Formula	System	Method	Remark	Result
Mo(CO)₆ on CO/Mo(110) at a precoverage of 9.1 CO/nm²	cell cross-section 1.75 nm^2	rev-vdW-DF2	-	minimum Mo-Mo bond length between adsorbate and surface 2.87 Å; d_min(C–Mo), adsorbate C to surface Mo 2.13 Å; d_min(O–Mo), adsorbate O to surface Mo 2.12 Å; longest intra-adsorbate Mo-C bond length 2.15 Å; longest intra-adsorbate C-O bond length 1.35 Å
Mo((CH3)3CN)2(N(CH3)2)N adsorbed on Mo/N-terminated β-Mo2N(001)	-	rev-vdW-DF2	the program warned about an electronic state	minimum Mo-Mo bond length between adsorbate and surface 2.73 Å; d_min(N–Mo), adsorbate N to surface Mo 1.81 Å; d(C–C) in the adsorbate 1.54 Å; longest intra-adsorbate Mo-N bond length 2.27 Å; C–N bond length in the adsorbate 1.46 Å